{"formula": "α-quartz SiO2(10-10) surface with 7.6 vicinal Si-OH groups per nm²", "case": "etch step (*O)SiF3 + HF(g) + NH3(g) → *OH + NH3(g) + SiF4(g) (HF breaking the last Si-O back bond, with NH3 as the proton's relay; once the site has reacted with 2 HF), 1.31 nm² cell", "xc": "HSE06-D3(BJ)//r²SCAN+rVV10", "remark": "not checked against measurements; a better way to the gas may need less", "total desorption energy of the two gaseous products [eV]": 1.05}